Simulation summary

[PBEsol] TaEuSe4 (C2/c): spin polarization near the Fermi level = 80.31 %, highest spin moment of any atom = 6.370 μB